Calculated properties

| Formula | Case | Functional | Remark | Average binding energy per adsorbate at 0.7 per nm², with negative meaning bound [eV] | Average binding energy per adsorbate at 1.4 per nm², with negative meaning bound [eV] | Average binding energy per adsorbate at 2.0 per nm², with negative meaning bound [eV] | Average binding energy per adsorbate at 2.7 per nm², with negative meaning bound [eV] |
|---|---|---|---|---|---|---|---|
| adlayer of vtms on Al/Cu-terminated η2-CuAl(001) (axes b < c < a) | 1.48 nm² cell, vtms: vinyltrimethylsilane, SiC5H12 | optB88-vdW//rev-vdW-DF2 | not checked against measurements | -1.78 | -1.81 | -1.76 | -1.63 |